Formula & Space group & System & Functional & Remark & Result \\
\hline
molybdenum telluride (MoTe2) & - & aluminum at the molybdenum position (AlMo) in a sheet, 25% Al substitution & MS0 & doubtful: the moment doesn't fit the electron count, so bands are partly filled on this k-mesh & calculated gap between the highest occupied and lowest unoccupied levels 0.000 eV \\
ordered Sn0.0625Ge0.0625Si0.875 & #119 & neutral silicon vacancy (VSi) (next to 4 Si), 32-atom supercell & DFT-PBEsol & - & calculated gap between the highest occupied and lowest unoccupied levels 0.000 eV \\
(100) Cd4ZnS4Te surface & #119 & 4.1 Å slab & DFT-PBEsol & - & EA 3.7 eV \\
TiP2O6F2 & P-3 & sheet, 2 layers & SevenNet-l3i5+D3(BJ) (machine-learned potential) & - & energy of cleavage 0.3 J/m2 \\
Ba-Mg-Au compound Ba2MgAu & #160 & (11-20) surface plane, 4.7 Å slab & r2SCAN+SOC & doubtful: it includes the strain energy of another functional's geometry & surface energy per unit area 0.4 J/m2 \\
AuAsTe & Pnma & neutral Te vacancy, 24-atom cell & DFT-r2SCAN & - & N(E) within ~0.4 eV of E_F 0.335 states/eV per atom \\
TaAsO5 & - & film, in (100) orientation,, ~10 Å thick, indexed on the ordered crystal's axes, outermost O replaced by Se & DFT-PBEsol & - & ionisation energy 5.5 eV \\
hafnium tantalum antimonide (HfTa4Sb4) & #87 & - & MS1 & doubtful: it includes the strain energy of another functional's geometry & E_f -0.2 eV atom⁻¹ \\